## A15 IrTi3, ε_[001] = -1%, uniaxial
BLYP results
mean density of states in a window of roughly ±0.2 eV centred on E_F: 1.444 states/eV per atom